Computed values

r2SCAN run on mullite-type Bi2Ga4O9 finished: theoretical density = 7.14 g/cm3, decomposition energy (negative if stable) = -21 meV/atom, cohesion energy = 4.61 eV per atom
r2SCAN run on Hf2ReZn in Fm-3m finished: theoretical density = 14.29 g/cm3, decomposition energy (negative if stable) = 53 meV/atom, cohesion energy = 5.77 eV per atom, electronic density of states at the Fermi level N(EF) = 0.44 per eV per atom
r2SCAN run on WC-type TaC finished: theoretical density = 13.87 g/cm3, cohesion energy = 8.05 eV per atom, electronic density of states at the Fermi level N(EF) = 0.406 per eV per atom; vs measured: TaC (B1, Fm-3m): cohesive energy = 1635 kJ/mol; TaC (fcc, Fm-3m): density = 14.5 g/cm³
r2SCAN run on ErIrB4 in Pbam finished: theoretical density = 11.05 g/cm3, decomposition energy (negative if stable) = -21 meV/atom, electronic density of states at the Fermi level N(EF) = 0.18 per eV per atom
r²SCAN+rVV10 run on ScZr2Bi in P4/mmm finished: theoretical density = 7.99 g/cm3, decomposition energy (negative if stable) = 151 meV/atom, cohesion energy = 5.00 eV per atom, electronic density of states at the Fermi level N(EF) = 0.99 per eV per atom
r2SCAN run on Ta6AuIn in P4/mmm finished: theoretical density = 15.93 g/cm3, decomposition energy (negative if stable) = 75 meV/atom, cohesion energy = 6.72 eV per atom, electronic density of states at the Fermi level N(EF) = 0.78 per eV per atom
PBEsol run on Y3P in P63/mmc finished: theoretical density = 4.39 g/cm3, decomposition energy (negative if stable) = 107 meV/atom, electronic density of states at the Fermi level N(EF) = 1.02 per eV per atom
r2SCAN run on Sr3Al2O6 in I4/mmm finished: theoretical density = 4.83 g/cm3, decomposition energy (negative if stable) = 43 meV/atom, cohesion energy = 5.86 eV per atom